Computed values

* Al₂B₃N₅ (I4̄m2), biaxial ε_∥ = -1%, (100) plane: mBJ theoretical energy gap 4.01 eV
* 3C-silicon carbide (F4̄3m): HSE theoretical E_g^dir 5.780 eV; vs expt.: smallest direct gap 6.0 eV (3C, 298 K)
* Mg2Hg2SeTe3 (P-4m2): HSE theoretical E_g^dir 1.253 eV
* SnS2 (R-3m), -1.6% biaxial strain in the (0001) plane: HSE06+D3(BJ) theoretical E_g^dir 2.556 eV, total energy per atom referenced to zero strain 6.278 meV atom⁻¹, average of the two in-plane principal stresses (tension taken as positive) -2.962 GPa; vs expt.: unstrained SnS2 (CdI2 type, P-3m1): smallest direct gap 2.88 eV (single crystal, forbidden direct transitions, optical absorption)